DFT results

1. anatase TiO2 (space group I41/amd), N on O's site, net spin 2 μB at charge +3 and 1 μB at charge +2, in a metastable form at charge +3: HISS (remark: one charge is never the lowest (negative U); a lower electronic state was found; the host also self-traps holes; such values missed their lab check) E<sub>opt</sub> (vertical), hole photoionization to the valence band from charge +3 3.66 eV
2. bixbyite In<sub>2</sub>O<sub>3</sub> (space group Ia-3), point defect Te<sub>O</sub>, total spin moment of 0 μB in the +4 charge state and 1 μB in the +3 charge state: DD-r2SCAN (remark: it has rearranged away from the named sites; one charge is never the lowest (negative U); such values missed their lab check) vertical photoionisation energy for electron release from charge state +3 2.39 eV
3. rock-salt MgO, point defect Sn<sub>Mg</sub>, total spin moment of 0 μB in the +2 charge state and 1 μB in the +1 charge state: DFT-r2SCAN (remark: one charge is never the lowest (negative U); such energies were too low in their lab check) vertical photoionisation energy for electron release from charge state +1 3.47 eV, vertical photoluminescence energy for hole capture at charge +1 2.22 eV
4. m-ZrO<sub>2</sub>, point defect Se<sub>O</sub>, O site, CN = 4 (Zr), d<sub>avg</sub> = 2.21 Å, M = 0 μB (q = +6), 1 μB (q = +5), metastable at q = +6: DFT-r2SCAN (remark: it has rearranged away from the named sites; one charge is never the lowest (negative U); an unsure charge correction; the host also self-traps holes; such energies were too low in their lab check) E<sub>opt</sub> (vertical), hole photoionization to the valence band from charge +6 2.94 eV
5. baddeleyite-type HfO<sub>2</sub>, point defect W<sub>i</sub>, total spin moment of 0 μB in the +6 charge state and 1 μB in the +5 charge state: DFT-HSE06 (remark: an unsure charge correction; the host also self-traps holes; such energies were too low in their lab check) E<sub>opt</sub> (vertical), hole photoionization to the valence band from charge +6 1.92 eV
6. HfZrO4 (space group Pc), Al on Zr's site next to interstitial H, net spin 1 μB at charge +1 and 0 μB at charge 0: DFT-r2SCAN (remark: the same atoms are lower as another defect; one charge would lose its carrier to a band; the host also self-traps holes; such energies were too low in their lab check) E<sub>opt</sub> (vertical), hole photoionization to the valence band from charge +1 1.27 eV